First-principles data

At the PET-OMat-S (machine-learned potential) level, SnPt2Se6 in R-3 (remark: doubtful: it includes the strain energy of another functional's geometry) shows a mixing energy relative to PtSe<sub>2</sub> and SnSe<sub>2</sub> in the P-3m1 structure of -14.84 meV/atom.